SrTiO3 with the perovskite structure ((001) film at +2% biaxial strain, space group Ima2, pseudocubic axes a ≤ b) was studied in PBEsol (remark: not checked against measurements; the cell is polar, so this may be a frozen ferroelectric's response; omits the quantum motion that keeps real SrTiO3 non-polar), where its ionic contribution to the polarization based on formal charges equals 26.2 μC/cm².

One Ar atom in F-doped silicon oxide (SiOF) with 7 at.% F (amorphous Si36F8O68 model) (at one cell's bottleneck, in a ring of 8 Si and 8 O atoms, centred 1.76 Å from the nearest atom of the undisturbed glass, closest contact Ar to F 2.62 Å) was studied in transition-state theory on r²SCAN+rVV10 (remark: not checked against measurements; the glass is a bond-switching model; uncertain by an order of magnitude or more; a real film may be far more permeable), where its log_10 of the 200 °C dilute-gas permeability through that cell, expressed in mol s⁻¹ m⁻¹ Pa⁻¹ equals -24.3, its log_10 of the 400 °C dilute-gas permeability through that cell, expressed in mol s⁻¹ m⁻¹ Pa⁻¹ equals -21.3 and its log_10 of the 900 °C dilute-gas permeability through that cell, expressed in mol s⁻¹ m⁻¹ Pa⁻¹ equals -18.2.

gaseous Hf(MeCp)2 (name: bis(methylcyclopentadienyl)hafnium) was studied in r²SCAN-D4//ωB97X-D3(BJ) (remark: not checked against measurements; more diffuse functions might bind the anion more), where its vertical detachment energy (VDE) of the anion equals 0.32 eV.

gaseous ReF3 (name: rhenium trifluoride) was studied in ωB97M-V//ωB97X-D3(BJ), where its change in cation energy upon geometry optimization from the neutral structure equals -0.10 eV and its ΔE_relax (anion, neutral geometry → anion geometry) equals -1.18 eV.

gaseous SiEt2 (name: diethylsilicon) was studied in binary-encounter-Bethe (BEB) theory on Hartree-Fock orbitals with an ωB97M-V threshold (remark: not checked against measurements), where its total cross section for ionization by electron impact at 8 eV equals 0.0108 Å², its total cross section for ionization by electron impact at 10 eV equals 0.679 Å², its total cross section for ionization by electron impact at 12 eV equals 1.40 Å², its total cross section for ionization by electron impact at 15 eV equals 2.86 Å², its total cross section for ionization by electron impact at 20 eV equals 6.24 Å² and its total cross section for ionization by electron impact at 30 eV equals 11.0 Å².

A C atom (in C5H5Mg; bonded to H and 2 C; one of 3 alike) of the adsorbed product of the step N-H* + MgCp2 → N-Mg(C5H5)* + CpH on β-Si3N4(0001) surface with 6.0 NH2 and 6.0 NH groups per nm² (coverage 0.67 per nm²) was studied in r²SCAN+rVV10 (remark: the product may have lower forms), where its C–H bond length equals 1.08 angstrom, its interatomic distance between bonded C atoms equals 1.41 angstrom and its vertical distance above the highest heavy atom of the adsorbate-free surface equals 3.0 angstrom.

Rh(111): C2H2* → 2 CH* was studied in RPBE//rev-vdW-DF2 (remark: not checked against measurements), where its energy of reaction with all species adsorbed separately equals -0.40 eV.

Within r2SCAN, Sc-doped layered hexagonal AlN (16.7% of cation sites, layers held flat) (clamped to the wurtzite phase's (0001) plane at +1% biaxial strain, one quasi-random Al40Sc8N48 cell) (remark: not checked against measurements) is found to have a lattice parameter a of 3.215 angstrom and a lattice parameter c of 4.410 angstrom.